* Lu16V15SbO64 (I-4m2): r2SCAN energy of formation -3.19 eV per atom
* Hg2ZnSe3 (Cc), hydrogen interstitial: a hydrogen-like model (on r2SCAN+rVV10's band mass) (remark: a hydrogen-like estimate) defect's deepest level, from the nearer band edge 0.00 eV, defect's donor level, below the conduction-band bottom 0.00 eV
* Ta3S4 (P6_3/m): r2SCAN bulk modulus 102 GPa
* GeS2 (I-42d), neutral sulfur monovacancy, S-rich: r2SCAN defect formation energy 1.59 eV
* CaPtCd (Pnma): r2SCAN+rVV10 shear modulus 28 GPa, Young's modulus 74 GPa
* Nb3B2 (P4/mbm), dilute Pt solute: r2SCAN heat of solution of Pt 0.07 eV, heat of solution of Pt at saturation 1.41 eV, change of volume by one atom of Pt -2.7 Å³
* Ca4Ga3Ge (Pmm2), (001) face: r2SCAN adsorption energy of whole N2 in r2SCAN -0.22 eV
* Nb3Tc (P4/mmm), (001) face: r2SCAN surface energy 3.13 J/m²
* Zn8Ta7O24(PO4) (Cm): r2SCANh calculated band gap 5.08 eV
* Ba7W16AsO48 (P1): r2SCAN+U shear modulus 30 GPa, Young's modulus 79 GPa
* InV3O9 (C2/c): r2SCAN volume 16.7 Å³ per atom
* In2SnTe (I-42d): r2SCAN+rVV10 bulk modulus 39 GPa